{"compound": "the reaction RhCl(CO)2* + Al* → Rh(CO)2* + AlCl* on Rh(211) precovered with 5.6 Al per nm²", "system": "1.07 nm² cell", "method": "rev-vdW-DF2", "TS Rh···Cl distance (bond cleavage) [Å]": 2.62, "Cl–Al distance in the transition state, forming bond [Å]": 2.93, "modulus of the imaginary harmonic frequency of the transition structure on a rigid slab [cm⁻¹]": 26, "net Bader charge of the adsorbate at the transition state [e]": -0.38, "zero-point energy correction to the forward activation energy [eV]": -0.03}
{"compound": "polar orthorhombic (Pca21) Hf0.5Zr0.5O2 with Er on 6.25% of the cation sites and compensating vacancies on 1.56% of the O sites", "system": "(111) layer under equibiaxial strain of 0%, one Hf15Zr15Er2O63 special quasi-random cell, domain-wall-free switching through Pbcm with oxygen displaced across the cation layers", "method": "r2SCAN+rVV10", "remark": "4f levels left out", "transition-state volume per cation [Å^3]": 33.30, "calculated energy band gap (at the transition state) [eV]": 3.85}
{"compound": "α-AlF3(11-20)", "system": "top Al atom (originally bonded to 5 F) carrying 3 Me2amd (the surface has 3 F fewer; Me2amd = N,N'-dimethylacetamidinate), A = 1.39 nm² per surface cell", "method": "r2SCAN+rVV10", "remark": "a state may be metastable", "Bader charge of the Al atom [e]": 2.59, "total Bader charge on the ligands [e]": -2.35, "outward atomic displacement of Al [Å]": 0.44, "shortest bond distance from the Al atom to the surface [Å]": 1.81, "remaining back-bond count of the Al atom to the surface": 3}
{"compound": "zinc blende Zn0.67Mg0.33O doped with Si on 4.17% of cation sites, charge-compensated by cation vacancies on 4.17% of cation sites", "system": "σ = 0, single SQS configuration, Zn28Mg16Si2O48", "method": "r2SCAN+rVV10", "effective coordination number around O": 3.5, "average bond distance of O to its bonded neighbors [Å]": 1.918}
{"compound": "the reaction Si2H6* → SiH3SiH2* + H* on Mo(110) precovered with 3.6 Br per nm²", "system": "1.12 nm² cell", "method": "optB88-vdW//rev-vdW-DF2", "remark": "the same calculation in rev-vdW-DF2 missed its lab check on clean surfaces' barriers; an adsorbate has partly split; it may split as it lands; a reactant or product has no intact minimum; further bonds break past the saddle", "energy barrier for the surface reaction from the adsorbed initial state [eV]": 0.05}
{"compound": "amorphous In-Zn oxide (In:Zn = 1:5)", "system": "Zn atom (bonded to 4 O; 3.45 Å from the defect) at an O vacancy (charge +2; the missing O was bonded to 4 Zn; nearest metals Zn at 2.2 Å, Zn at 2.2 Å, Zn at 2.3 Å, Zn at 2.6 Å and In at 2.9 Å)", "method": "HSE06 on r2SCAN geometries", "remark": "such values missed their lab check; a learned potential made the glass", "C_Q(⁶⁷Zn) [MHz]": 12.1}
{"compound": "polar orthorhombic (Pca21) ZrO2 with La on 6.25% of the cation sites and compensating vacancies on 1.56% of the O sites", "system": "(111) growth plane, -2% biaxial strain, disorder represented by a single quasi-random Zr30La2O63 supercell", "method": "r2SCAN+rVV10", "average in-plane normal stress, (σ_1 + σ_2)/2, tension positive [GPa]": -7.0}
{"compound": "β-Ga2O3 (C2/m) with B on 1.67% of the Ga sites (6.3×10²⁰ cm⁻³)", "system": "periodic array of neutral dopants, site beside 4 O, at the undoped r2SCAN lattice, site symmetry m, no spin-orbit coupling", "method": "TASK on r2SCAN geometries", "remark": "not checked against measurements; another form is close in energy, and other methods may prefer it", "VBM energy of the doped crystal relative to the pristine VBM, after alignment at the host cores [eV]": 0.000, "VBM spectral weight [%]": 91, "atom-projected weight of B at the valence band edge E_V [%]": 0.0, "change in CBM energy due to doping, with the host atom cores as reference [eV]": 0.018, "conduction-band-edge spectral weight after doping [%]": 99, "percentage contribution of boron to the conduction band minimum (CBM) [%]": 0.2}
{"compound": "amorphous In-Ga-Zn-O (In:Ga:Zn = 3:2:1)", "system": "In atom (bonded to 6 O; 2.71 Å from the defect) at interstitial H (charge -1; as a hydroxyl; nearest metals Ga at 2.4 Å, In at 2.7 Å, Ga at 2.8 Å, Ga at 3.0 Å and Ga at 3.0 Å)", "method": "r²SCAN", "remark": "such values missed their lab check, which had only other elements; a learned potential made the glass; metals trap two of the electrons, and in HSE06 such forms are almost never as stable as charge +1", "C_Q (e²qQ/h) of ¹¹⁵In [MHz]": -234, "asymmetry parameter η of the electric field gradient tensor": 0.85}
{"compound": "hydroxylated α-cristobalite SiO2(101) (single silanols, 4.9 OH/nm²)", "system": "band of the O-H stretch of hydrogen-bonded OH bonded to Si (one mode per cell) at the reacting site after the step O-HfCl(OH)2* + H2O → O-Hf(OH)3* + HCl (earlier: HfCl4 binds at O-H and loses Cl as HCl, then H2O replaces the grafted group's Cl with OH, releasing HCl (twice)), A_cell = 1.6 nm²", "method": "r2SCAN+rVV10", "remark": "not checked against measurements; the product may have lower forms", "infrared band strength per cell for out-of-plane polarisation [km/mol]": 190}
{"compound": "the gas-phase protolysis SiF(CH3)3 + HF → SiF2(CH3)2 + CH4", "method": "transition-state theory with Eckart tunneling on r2SCAN-D4//ωB97X-D3(BJ)", "remark": "the same calculation in ωB97M-V missed its lab check on rates", "log₁₀[k_∞(100 °C)/(cm³ molec⁻¹ s⁻¹)]": -28.1, "log₁₀[k_∞(200 °C)/(cm³ molec⁻¹ s⁻¹)]": -25.0, "log₁₀[k_∞(300 °C)/(cm³ molec⁻¹ s⁻¹)]": -23.0, "log₁₀[k_∞(400 °C)/(cm³ molec⁻¹ s⁻¹)]": -21.5}
{"compound": "gas-phase abstraction pathway from RhH(CO)4 + F to Rh(CO)4 + HF", "method": "PW6B95-D3(BJ)//ωB97X-D3(BJ)", "remark": "the same calculation in ωB97M-V missed its lab check on transition metals' reaction enthalpies", "enthalpy change from reactants to products at 298 K [kJ/mol]": -285.6}
{"compound": "indium gallium oxide (amorphous, 1 In per 2 Ga)", "system": "Ga atom (bonded to 4 O; 3.04 Å from the defect) at an O vacancy holding two H (charge +2; as one H on metal and a hydroxyl; the missing O was bonded to 1 In and 2 Ga; nearest metals Ga at 1.9 Å, In at 2.2 Å, Ga at 2.5 Å, Ga at 2.8 Å and Ga at 3.6 Å)", "method": "HSE06 on r2SCAN geometries", "remark": "such values missed their lab check; a learned potential made the glass", "⁷¹Ga quadrupole coupling constant (C_Q) [MHz]": -16.8}
{"compound": "a-Nb2O5", "system": "reaction Nb-O + H2S → Nb-SH + H-O of one molecule with one Nb-O bond, typical-bond average, N = 2", "method": "r2SCAN on r2SCAN+rVV10 geometries", "remark": "barely checked against measurements; a learned potential made the glass; probably about 0.2 eV too low, to judge by coupled cluster on molecules; the search is unsure in glasses with a metal; many such bonds gave no path; the molecule may have easier ways to react; at some sites the attacked bond doesn't fully break", "transition-state energy relative to the gas-phase molecule and pristine glass [eV]": 1.29}
{"compound": "CH3CO* dissociation to CH2CO* + H* at the (111) surface of platinum", "method": "rev-vdW-DF2", "remark": "this method missed its lab check", "energy barrier for the surface reaction from the adsorbed initial state [eV]": 0.98}
{"compound": "(0001)-oriented α-Al2O3 with a hydroxylated surface (15.3 bridging OH sites/nm²)", "system": "band of the C-O stretch of CO bonded to Ru (the lower in wavenumber of 2 such; one mode per cell) at the reacting site after the step Ru(chd)(CO)3 → Ru(chd)(CO)2* + CO (chd = 1,3-cyclohexadiene), A_cell = 1.4 nm²", "method": "r2SCAN+rVV10", "remark": "the product may have lower forms", "mean bond distance of the stretching bonds [Å]": 1.159, "Cartesian force constant of the bonded pair projected onto the bond axis [eV/Å²]": 93.8}
{"compound": "aqueous Si-Si bond cleavage of Si(OH)F-Si by water with NH3 assisting, ten-atom silicon cage capped with H, edge site, as on the (100) face (cluster model)", "system": "associative pathway, 3 additional explicit waters, etchant concentration 1 mol/L", "method": "ωB97M-V/C-PCM//B3LYP-D4", "remark": "this method missed its lab check; the change with temperature is unreliable", "log10 of the per-bond transition state theory rate in s⁻¹ at 80 °C in 1 M etchant": 3.7}
{"compound": "clean TiN(100)", "system": "ordered monolayer of the sulfonic acid C8H18O3S (R-SO3H → RSO3* + ½ H2, R = octyl), molecules packed at 3.74 per nm², 1 to a cell", "method": "rev-vdW-DF2", "remark": "this kind of calculation missed its lab check; such changes were mostly too negative", "WF shift vs. uncoated substrate [eV]": 1.08}
{"compound": "O interstitial near the amorphous Al2O3/amorphous SiO2 interface", "system": "0.3 Å into the amorphous SiO2 from interface 2, bonded to 1 Al + 1 O + 1 Si at charge 0, bonded to 3 Al at charge -2, Fermi level at the VBM of amorphous Al2O3, against O2 molecules", "method": "HSE06", "remark": "one site in one model; its depth differs with its charge; not checked against measurements", "defect formation energy E_f for q = -1 [eV]": 3.53, "defect formation energy E_f for q = -2 [eV]": 5.14}
{"compound": "reaction TiCpCl3(g) + 3 Al(C2H5)3(g) → TiAl(s) + AlCp(g) + AlCl3(g) + 9 C2H4(g) + 9/2 H2(g)", "method": "ωB97M-V with measured sublimation enthalpies and rev-vdW-DF2's formation energy of the solid", "remark": "this method missed its lab check", "enthalpy of reaction at 298 K [eV]": 8.14}
{"compound": "single Sb atom adsorbed on clean GaAs(110)", "method": "transition-state theory on rev-vdW-DF2 with r2SCAN+rVV10's prefactor", "remark": "the same calculation in r2SCAN+rVV10 missed its lab check on barriers", "jump rate per path along the easiest diffusion direction at 25 °C [s⁻¹]": 4.5e+06, "jump rate per path along the easiest diffusion direction at 100 °C [s⁻¹]": 6.2e+07, "jump rate per path along the easiest diffusion direction at 250 °C [s⁻¹]": 1.2e+09, "jump rate per path along the easiest diffusion direction at 400 °C [s⁻¹]": 6.3e+09}
{"compound": "H_i in the interfacial region of SiO2 on Si(111)", "system": "2.0 Å from interface 1 on the amorphous SiO2 side, Fermi level at the Si VBM, H2 molecules as reference, 1 O neighbours (q = +1), 1 Si neighbours (q = -1)", "method": "r²SCAN", "remark": "one site in one model; its rebonding leaves an atom further out short of a bond; the defect moves or rebonds away from this site; not checked against measurements", "defect formation energy E_f for q = 0 [eV]": 1.03}
{"compound": "antipolar o-HfO2 (Pbca) with 6.25% Er cation substitution compensated by 1.56% vacancies on the O sublattice", "system": "ε_xx = ε_yy = -2% referred to the polar phase's (001) plane, this phase's own lowest-energy orientation, one SQS realization, Hf30Er2O63", "method": "r2SCAN+rVV10", "remark": "not checked against measurements", "shortest pseudocubic lattice parameter [Å]": 4.931, "middle pseudocubic lattice parameter [Å]": 5.139, "max(a_pc, b_pc, c_pc) [Å]": 5.247}
{"compound": "Al7 Ga1 N8", "space_group": "Cm, No. 8", "system": "Au at the Ga position, ordered compound, μ_i set to the pure elements", "method": "r2SCAN with HSE06 band edges", "remark": "not checked against measurements", "defect formation enthalpy with the Fermi energy at midgap [eV]": 6.35, "favoured charge state with the Fermi energy at the middle of the band gap [e]": -1}